Calculated properties

an isolated pair of neutral C and Ag atoms, lowest electronic state found, spin-unrestricted / scalar-relativistic r2SCAN / expectation value of S² (0.45 Å apart): 3.76 / expectation value of S² (0.5 Å apart): 3.76 / expectation value of S² (0.6 Å apart): 0.76 / expectation value of S² (0.7 Å apart): 0.76 / expectation value of S² (0.8 Å apart): 0.76 / expectation value of S² (0.9 Å apart): 0.76
pair of neutral H and Fe atoms in vacuum, lowest electronic state found, spin-unrestricted / scalar-relativistic r2SCAN / expectation value of S² (0.6 Å apart): 3.76 / expectation value of S² (0.7 Å apart): 3.76 / expectation value of S² (0.8 Å apart): 3.76 / expectation value of S² (0.9 Å apart): 3.77 / expectation value of S² (1 Å apart): 3.77 / expectation value of S² (1.1 Å apart): 3.77
pair of neutral Te and Xe atoms in vacuum, lowest electronic state found, spin-unrestricted / scalar-relativistic r2SCAN / expectation value of S² (0.8 Å apart): 6.01 / expectation value of S² (0.9 Å apart): 1.01 / expectation value of S² (1 Å apart): 0.00 / expectation value of S² (1.1 Å apart): 0.00 / expectation value of S² (1.2 Å apart): 0.00 / expectation value of S² (1.3 Å apart): 0.00
an isolated pair of neutral Ga and Sb atoms, lowest electronic state found, spin-unrestricted / scalar-relativistic r2SCAN / expectation value of S² (1.3 Å apart): 0.00 / expectation value of S² (1.4 Å apart): 0.00 / expectation value of S² (1.5 Å apart): 0.00 / expectation value of S² (1.6 Å apart): 0.00 / expectation value of S² (1.8 Å apart): 0.00 / expectation value of S² (2 Å apart): 0.00